Calculated properties

With PBEsol ΔSCF on r²SCAN+rVV10 geometries, we obtain for a Cl atom (in CH3Cl2HfO; bonded to Hf; Cl-Hf 2.34 Å) of the adsorbed product of the step O-HfCl3* + MeOH → O-HfCl2(OMe)* + HCl (earlier: HfCl4 binds at O-H and loses Cl as HCl) on α-cristobalite SiO2(101) with 4.9 Q³ silanols/nm² (coverage 0.61 per nm²) (remark: its lab check passed, but had no case like this; the product may have lower forms) a core-level Cl 2p3/2 binding energy (from the vacuum level of the adsorbate-free surface, calibrated to one measured line) of 204.44 eV.